DFT results

- InGaZnO4 with an amorphous structure, Zn atom (neighbours O at 1.89, 1.91, 1.99 and 2.14 Å; nearest metal Zn at 2.83 Å; 2.48 Å from the defect) at an O vacancy (charge +2; the missing O was bonded to 1 In and 2 Zn; nearest metals In at 2.2 Å, Zn at 2.4 Å, Zn at 2.5 Å, Ga at 2.7 Å and Ga at 2.8 Å): r2SCAN (remark: such values missed their lab check; a learned potential made the glass) quadrupole coupling C_Q of ⁶⁷Zn 28.2 MHz, field-gradient asymmetry η 0.25